Simulation summary

Crystal, Symmetry, System, observed, Theory, Result
C15 Laves phase BaRh₂, -, -, "band gap 0 eV (C15, a metal, no gap)", r²SCAN, calculated VBM–CBM gap 0.00 eV
B2 TiRu, Pm-3m, +1% biaxial strain in the (110) plane, -, LDA, N(E) within ~0.2 eV of EF 0.265 states/eV per atom; average vF 7.195 10⁵ m/s; direction-averaged ωp 4.973 eV; mean ρ0 × λ over crystal directions 14.31 10⁻¹⁶ Ω m²
ordered Cd₀.₅Zn₀.₅Te, R3m, -, -, PBEsol, cell length a 4.432 Å; length of lattice vector c 21.87 Å; ρ 5.797 g/cm3; mean NN distance 2.677 Å
WAs, I4₁md, -, -, PET-OMAD-S (machine-learned potential), average volume per atom 16.0 A^3/atom